First-principles data

According to DFT-r2SCAN, a neutral ruthenium vacancy (V_Ru) in a sheet of Ag2RuBr6 (36-atom supercell, referenced to the pure elements) (remark: doubtful) has an E_f of 2.57 eV.
According to DFT-PBEsol, a neutral O interstitial in Sc2MnPd9 [P4/mmm] (24-atom cell, from the pure elements) has an E_f of -0.68 eV.